Computed values

GFN1-xTB (tight binding) run on corundum-type Ti2O3, +0.5% uniaxial strain along [0001] finished: N(E) within ~0.2 eV of EF = 1.811 states/eV per atom, elastic strain energy = 0.213 meV per atom, σ_uniaxial (tensile > 0) = 0.706 GPa
DFT-LDA run on VSi2 (I4/mmm), on the lattice of WSi2 finished: N(E) within ~0.2 eV of EF = 0.431 states/eV per atom, mean Fermi velocity ⟨vF⟩ = 4.853 10⁵ m/s
DFT (PBE) run on Hf5Co4Ni (P4/mmm), +1% biaxial strain in the (001) plane finished: N(E) within ~0.2 eV of EF = 0.769 states/eV per atom, spin polarization around the Fermi energy = -0.22 %, largest local spin magnetic moment μ_spin = 1.044 μ_B
AM05 run on NiAs-type MoN (P6_3/mmc) finished: N(E) within ~0.2 eV of EF = 0.474 states/eV per atom, mean Fermi velocity ⟨vF⟩ = 6.881 10⁵ m/s
r²SCAN+rVV10 run on PtAgRu3 (R3m) finished: N(E) within ~0.2 eV of EF = 1.073 states/eV per atom
DFT (PBE) run on TaSiC2 (P6_3mc), on the lattice of TiSiC2 finished: N(E) within ~0.2 eV of EF = 0.312 states/eV per atom
DFT (PBEsol) run on GaAl2 (P-3m1), +3% shear strain between [1-100] and [0001] finished: N(E) within ~0.2 eV of EF = 0.384 states/eV per atom, elastic strain energy = 0.391 meV per atom, σ_shear = 0.166 GPa
revPBE run on Y2PdInSn4 (P4/mmm), +3% uniaxial strain along [110] finished: N(E) within ~0.2 eV of EF = 0.494 states/eV per atom
WC run on CoO2, 2D slab, +0.8% uniaxial strain in its plane, at right angles to a shortest lattice vector finished: N(E) within ~0.2 eV of EF = 0.670 states/eV per atom, spin polarization around the Fermi energy = -87.09 %, largest local spin magnetic moment μ_spin = 0.746 μ_B
optB88-vdW run on ordered Hf0.25Zr0.75Si (Pm), +3.6% shear strain between [100] and [010] finished: N(E) within ~0.2 eV of EF = 0.256 states/eV per atom
DFT (PBE) run on MoP (P6_3/mmc), started as NiAs type finished: N(E) within ~0.2 eV of EF = 0.443 states/eV per atom, mean Fermi velocity ⟨vF⟩ = 5.732 10⁵ m/s, energy per atom referenced to the WC-type structure = 54.92 meV per atom
DFT (PBEsol) run on TaSiCSn (Pmm2) (remark: doubtful) finished: N(E) within ~0.2 eV of EF = 0.529 states/eV per atom
DFT (PBEsol) run on LiInCo2O4 (C2/m) finished: N(E) within ~0.2 eV of EF = 0.336 states/eV per atom, spin polarization around the Fermi energy = -99.77 %, largest local spin magnetic moment μ_spin = 2.512 μ_B
DFT-LDA run on TiS2 (P-3m1) finished: N(E) within ~0.2 eV of EF = 0.218 states/eV per atom, mean Fermi velocity ⟨vF⟩ = 3.961 10⁵ m/s, G_Hill = 37.10 GPa, polycrystalline Young's modulus (Hill) = 89.20 GPa, C11 = 155.0 GPa, C12 = 30.71 GPa
optB86b-vdW run on α-MoSi2 (I4/mmm), +1% biaxial strain in the (110) plane finished: N(E) within ~0.2 eV of EF = 0.090 states/eV per atom
RPBE run on IrPtSi2 (P2_1/m), -0.75% biaxial strain in the (100) plane finished: N(E) within ~0.2 eV of EF = 0.137 states/eV per atom
SCAN run on Pb2HgSn2Te5 (P4mm) (remark: doubtful: the k-mesh, or the interpolation on it, may be too coarse) finished: N(E) within ~0.2 eV of EF = 0.311 states/eV per atom
WC run on ordered In0.5Al0.5P0.5Sb0.5 (Pmm2), at 2 GPa finished: N(E) within ~0.2 eV of EF = 0.361 states/eV per atom
WC run on In (Pm-3m) finished: N(E) within ~0.2 eV of EF = 0.561 states/eV per atom, mean Fermi velocity ⟨vF⟩ = 13.08 10⁵ m/s
PBE+D3(BJ) run on InSbTe3 (R3m), +1% uniaxial strain along [11-20] (remark: doubtful) finished: N(E) within ~0.2 eV of EF = 0.170 states/eV per atom
DFT (PBE) run on AuCuSnBi (P3m1), +2% biaxial strain in the (11-20) plane finished: N(E) within ~0.2 eV of EF = 0.441 states/eV per atom, mean Fermi velocity ⟨vF⟩ = 7.961 10⁵ m/s, elastic strain energy = 4.666 meV per atom, avg. in-plane stress (+ = tension) = 1.573 GPa
DFT (PBE) run on NaPd3 (I4/mmm), +3% biaxial strain in the (001) plane finished: N(E) within ~0.2 eV of EF = 1.281 states/eV per atom, mean Fermi velocity ⟨vF⟩ = 1.826 10⁵ m/s
DFT (PBEsol) run on Ga2NAs (P3m1), +2.4% biaxial strain in the (0001) plane finished: N(E) within ~0.2 eV of EF = 0.136 states/eV per atom, elastic strain energy = 10.95 meV per atom, avg. in-plane stress (+ = tension) = 4.244 GPa
DFT (PBE) run on LiOsO3 (R-3c) finished: N(E) within ~0.2 eV of EF = 0.548 states/eV per atom, G_Hill = 88.03 GPa, polycrystalline Young's modulus (Hill) = 226.1 GPa, C11 = 318.1 GPa, C12 = 113.5 GPa, C13 = 127.1 GPa
DFT (PBEsol) run on YNi2B2Si (I4/mmm) finished: N(E) within ~0.2 eV of EF = 0.342 states/eV per atom, ħω_p (directional average) = 4.737 eV, Drude ħω_p (ab-plane component) = 4.789 eV, intraband plasma energy for polarisation parallel to the c axis = 4.630 eV, ρ × λ (directional average) = 12.77 10⁻¹⁶ Ω m², resistivity–mean free path product in the basal plane = 12.62 10⁻¹⁶ Ω m²
DFT-LDA run on TiMoN2 (Pmm2) finished: N(E) within ~0.2 eV of EF = 0.086 states/eV per atom
AM05 run on rhodplumsite (Rh3Pb2S2) finished: N(E) within ~0.2 eV of EF = 0.527 states/eV per atom
WC run on B1 HfN, +1.5% biaxial strain in the (001) plane, other dimensions held finished: N(E) within ~0.2 eV of EF = 0.303 states/eV per atom, mean Fermi velocity ⟨vF⟩ = 10.85 10⁵ m/s
SCAN run on La2RuAlO6 (Fm-3m) finished: N(E) within ~0.2 eV of EF = 0.298 states/eV per atom, spin polarization around the Fermi energy = -98.33 %, largest local spin magnetic moment μ_spin = 0.727 μ_B
DFT (PBEsol) run on CdTiH3F3 (Pmmm) finished: N(E) within ~0.2 eV of EF = 0.125 states/eV per atom, spin polarization around the Fermi energy = 61.26 %, largest local spin magnetic moment μ_spin = 0.325 μ_B
DFT (PBEsol) run on ZrV4N5 (Immm) finished: N(E) within ~0.2 eV of EF = 0.706 states/eV per atom
SCAN run on K2ZrMoO6 (P4/mmm), at 8 GPa finished: N(E) within ~0.2 eV of EF = 0.108 states/eV per atom